- MnV₂O₇ (space group C2, monoclinic): r2SCAN+U density 3.59 g/cm3, E_compound − E_competing phases 30 meV per atom
- ordered LaAs₀.₂₅P₀.₇₅ (space group R3̄m, rhombohedral): r²SCAN ΔEf -1.82 eV atom⁻¹
- KMn5O10 (space group I4/m): r2SCAN+U ΔEf -1.96 eV atom⁻¹
- CsHg2I5 (space group R32), element: Cs: a learned potential, harmonic, on a structure that the potential relaxed and DFT didn't wavenumber of the lowest-lying q = 0 optical phonon computed with an ML potential (negative for an unstable mode) -9 cm^-1, MLIP highest zone-center phonon frequency without the non-analytical correction 164 cm^-1, lowest cell-doubling zone-boundary phonon frequency (MLIP, imaginary modes shown as negative) -7 cm^-1, largest imaginary phonon frequency from a machine-learning potential (given as negative, 0 if none) -9 cm^-1, phonon ω_max (MLIP) 169 cm^-1
- Lu2MgGa2 (space group P4/mbm): r²SCAN theoretical Eg 0.00 eV
- Fe₂WO₆ (space group I4₁22, tetragonal): PBE magnetic moment 0.00 μ_B/atom
- PbS2O7 (space group C2/c): HSE06 theoretical Eg 5.84 eV
- KRh₄Zn₂P₂ (space group P4/mmm, tetragonal), compare: mixture: RPBE against the same mixture RPBE formation energy with respect to the mixture of competing phases 28 meV per atom